First-principles data

According to r2SCAN, the MgAg2SiSe3S(110) surface (#8) (remark: perhaps lowered by a distortion) has a surface formation energy of 0.38 J/m².